Simulation summary

## Zr4N in Cmmm
HSE12s results
density of states within about 0.2 eV of the Fermi level: 0.370 states/eV per atom

## Na2LiSbSe4 in I-4, #82
PBEsol results
remark: doubtful: it relaxed to a cell whose proportions differ from the given one's by over 8%
calculated smallest direct gap: 1.228 eV

## AgLiCdSiS4 in I-4
mBJ results
hole mass (harmonic mean over directions): 1.447 m_e

## Cu2ZnPbSe4 in I-42m
optB88-vdW results
density of states within about 0.2 eV of the Fermi level: 0.285 states/eV per atom